r2SCAN+rVV10 gives lead replacing arsenic (Pb_As) (site 4 of 6) in BaAs2 (Pc, monoclinic) (on 1 of 24 sublattice sites) a net spin moment of the cell of 1 μB and a largest spin moment on one atom of 0.168 μB.
PBEsol predicts that titanium replacing iron (Ti_Fe) in ordered Cs2K0.5Li0.5FeF6 (R-3m, rhombohedral) (on 1 of 4 sublattice sites) has a net spin moment of the cell of 14 μB and a largest spin moment on one atom of 3.935 μB.
rVV10 gives a neutral Hf vacancy (site 1 of 4) in Hf4ZrSSe9 (P3m1) (45-atom cell) (remark: doubtful: the moment doesn't fit the electron count, so bands are partly filled on this k-mesh) a net spin moment of the cell of 1.753 μB and a largest spin moment on one atom of 0.213 μB.
LDA predicts that cadmium replacing gallium (Cd_Ga) (site 2 of 3) in InGa5PAs5 (P2, monoclinic) (on 1 of 10 sublattice sites) (remark: doubtful) has a net spin moment of the cell of 0.003 μB and a largest spin moment on one atom of 0.000 μB.
r2SCAN+rVV10 predicts that iron replacing aluminum (Fe_Al) in sodalite-type C4A3 (on 1 of 12 sublattice sites) has a net spin moment of the cell of 5 μB and a largest spin moment on one atom of 3.862 μB.
BEEF-vdW gives antimony replacing zinc (Sb_Zn) (site 5 of 5) in ordered Mg0.375Zn0.625S0.625Te0.375 (P3m1, trigonal) (on 1 of 15 sublattice sites) a net spin moment of the cell of 0.984 μB and a largest spin moment on one atom of 0.218 μB.
r2SCAN+D3(BJ) gives palladium replacing indium (Pd_In) (site 2 of 2) in gamma-indium(II) selenide (on 1 of 14 sublattice sites) a net spin moment of the cell of 1 μB and a largest spin moment on one atom of 0.371 μB.
PBEsol gives a neutral missing phosphorus atom (v_P) (site 1 of 3) in Ga6AlP3As4 (Cm, monoclinic) (supercell of 42 atoms) (remark: doubtful) a net spin moment of the cell of 0.333 μB and a largest spin moment on one atom of 0.032 μB.
HISS gives tellurium replacing iodine (Te_I) in a sheet of AcFI2 (on 1 of 18 sublattice sites) a net spin moment of the cell of 1 μB and a largest spin moment on one atom of 0.731 μB.
r2SCAN+D3(BJ)-ATM gives sodium replacing germanium (Na_Ge) in indium digermanate (Fd-3m, cubic) (on 1 of 8 sublattice sites) a net spin moment of the cell of 3 μB and a largest spin moment on one atom of 0.283 μB.
r²SCAN predicts that a neutral missing plutonium atom (v_Pu) in plutonium(III) oxysulfide (P-3m1, trigonal) (supercell of 30 atoms) has a net spin moment of the cell of 52 μB and a largest spin moment on one atom of 4.869 μB.
PBEsol predicts that copper replacing manganese (Cu_Mn) in Sc2MnS4 (C2/m, monoclinic) (on 1 of 4 sublattice sites) (remark: doubtful: the moment doesn't fit the electron count, so bands are partly filled on this k-mesh) has a net spin moment of the cell of 4.268 μB and a largest spin moment on one atom of 3.869 μB.
r2SCAN+rVV10 gives the neutral fluorine interstitial (F_i) in Ba2La2CoTe2O12 (R-3, rhombohedral) (supercell of 38 atoms) a net spin moment of the cell of 7 μB and a largest spin moment on one atom of 2.946 μB.
r2SCAN+rVV10 predicts that nitrogen replacing oxygen (N_O) in La2OS2 (Ibam, orthorhombic) (on 1 of 6 sublattice sites) has a net spin moment of the cell of 1 μB and a largest spin moment on one atom of 0.602 μB.
r2SCAN+D3(BJ) predicts that Rb substituting for Sr (8-fold site) in beta-Sr2SiO4 (P21/c) (1 in 8) has a net spin moment of the cell of 1 μB and a largest spin moment on one atom of 0.201 μB.
SOGGA gives bismuth replacing silicon (Bi_Si) in chalcopyrite magnesium silicon diphosphide (on 1 of 10 sublattice sites) (remark: doubtful: the moment doesn't fit the electron count, so bands are partly filled on this k-mesh) a net spin moment of the cell of 0.628 μB and a largest spin moment on one atom of 0.050 μB.
r2SCAN+D4 gives oxygen replacing nitrogen (O_N) (5-fold site) in Ca7Mg2N6 (C2/m, monoclinic) (on 1 of 12 sublattice sites) a net spin moment of the cell of 1 μB and a largest spin moment on one atom of 0.043 μB.
r2SCAN+D3(BJ)-ATM predicts that potassium replacing strontium (K_Sr) (site 3 of 3) in Sr3Sc4O9 (R3, rhombohedral) (on 1 of 6 sublattice sites) has a net spin moment of the cell of 1 μB and a largest spin moment on one atom of 0.240 μB.
MGGAC gives oxygen replacing chlorine (O_Cl) (site 3 of 3) in TiN3Cl3 (P-1, triclinic) (O doping level: 8.33%) a net spin moment of the cell of 1.001 μB and a largest spin moment on one atom of 0.462 μB.
r²SCAN predicts that cobalt replacing bismuth (Co_Bi) (site 2 of 2) in rhombohedral barium bismuth oxide (on 1 of 6 sublattice sites) (remark: doubtful: the moment doesn't fit the electron count, so bands are partly filled on this k-mesh) has a net spin moment of the cell of 3.092 μB and a largest spin moment on one atom of 2.652 μB.
PBEsol gives nickel replacing copper (Ni_Cu) in Fe3Rh4Cu (P4/mmm, tetragonal) (on 1 of 4 sublattice sites) (remark: doubtful) a net spin moment of the cell of 50.89 μB.
MS-B86bl gives a neutral F interstitial in RbNaPtF6 (P312) (27-atom cell) a net spin moment of the cell of 1 μB and a largest spin moment on one atom of 0.279 μB.
HSE12 predicts that manganese replacing bismuth (Mn_Bi) (site 2 of 2) in Ba8Bi5Te (I-4, tetragonal) (on 1 of 10 sublattice sites) has a net spin moment of the cell of 6 μB and a largest spin moment on one atom of 5.306 μB.
HISS gives a neutral missing barium atom (v_Ba) (site 2 of 2) in Ba3ScFe2O9 (P-3m1, trigonal) (supercell of 30 atoms) a net spin moment of the cell of 12 μB and a largest spin moment on one atom of 3.145 μB.